Simulation summary

Task: estimate the DSH result for Ga substituting for Ge in GeSi2O6 (space group C2/c) (1 in 4).
Answer: theoretical largest energy gap near the Fermi level 6.071 eV, total spin moment m$_{s}$ of the cell 1 Bohr magnetons and maximum site-projected spin moment 0.439 Bohr magnetons